Calculations on Ag3TiF7 [R3m] (-1% uniaxial strain along [11-20]) with HSE12s yield a calculated E<sub>g</sub> of 3.8 eV.
Calculations on SnMg<sub>2</sub>GeP<sub>4</sub> [I-4] with DFT-PBEsol yield a hole conductivity effective mass (directional harmonic mean) of 0.293 mₑ.
With PBEsol+DMFT, we obtain for Ti<sub>2</sub>NbZrGe<sub>2</sub> [I4mm] a largest local d moment surviving at long times in the paramagnet of 0.287 μ_B, a highest instantaneous on-site magnetic moment of the d electrons of 1.750 μ_B and a quasiparticle mass enhancement of 1.263.
With HSE03, we obtain for In4AlSb2P3 [Cm] a CBM effective mass of 0.07 mₑ.
With WC, we obtain for NbTaP<sub>2</sub>O<sub>10</sub> [Amm2] a volume of 14 Å³/atom.
Calculations on TiHfSi<sub>2</sub>O<sub>8</sub> [C222] with DFT-HSE06 yield a calculated E<sub>g</sub>^dir of 4.049 eV.
With DFT-PBEsol, we obtain for CuSrSi [P6<sub>3</sub>/mmc] a lowest q = 0 optical phonon frequency ν<sub>opt</sub> (minus sign if imaginary) of 83.85 cm^-1.
Calculations on PdCs<sub>2</sub>H<sub>2</sub> [I4/mmm] with MS2 yield a calculated E<sub>g</sub>^dir of 1.454 eV.
Calculations on Pt2Ge2TeS [P21] with DFT-r2SCAN yield a volume of 19 Å³/atom.
Calculations on NbTa<sub>2</sub>V<sub>3</sub>C<sub>6</sub> [P4mm] with SevenNet-0 (machine-learned potential) (remark: without LO-TO splitting) yield a highest Γ-point phonon frequency of 655 cm^-1.
With DFT-PBEsol, we obtain for post-perovskite MgGeO<sub>3</sub> (+0.75% axial strain in the [010] direction) an E<sub>strain</sub> of 0.487 meV atom⁻¹ and an applied uniaxial stress (σ > 0 for tension) of 2.269 GPa.
Calculations on Pd<sub>2</sub>ZrCeSb<sub>2</sub> [C2/m] (+1.5% axial strain in the [11-20] direction) with DFT-PBEsol yield an a of 7.845 Å, a lattice parameter b of 4.624 Å, a unit-cell parameter c of 7.011 Å, a mass per unit volume of 8.981 g cm⁻³, a mean NN distance of 2.796 Å and a shortest Pd–neighbor distance in the first coordination shell of 2.677 Å.